Computed values

1. hydroxylated bixbyite Y2O3 (111) slab, 3.1 bridging OH per nm², 1.0 OH per nm² replaced by Br, 1.94 nm² supercell: HSE06//r2SCAN+rVV10 ΔV_vac relative to the unmodified surface, referenced to the bulk-like potential in the slab interior 0.80 eV